formula; space group; system; functional; result
CuHgSBr; Pmma; -; PBE; longest distance from Cu to its first shell of neighbours 2.789 Å
ordered CuInS₁.₅Se₀.₅; C2; biaxially strained by -1% in the (001) plane; PBEsol; "longest distance from Cu to its first shell of neighbours 2.425 Å; strain normal to the (001) plane 1.166 %"
Ta₄Co₇Cu; C2/m; biaxially strained by +1% in the (100) plane; PBEsol; "longest distance from Cu to its first shell of neighbours 2.361 Å; strain normal to the (100) plane -0.691 %"
RuCuGa₄; Pmmm; biaxially strained by +1.5% in the (001) plane; LDA; "longest distance from Cu to its first shell of neighbours 2.557 Å; strain normal to the (001) plane -1.087 %"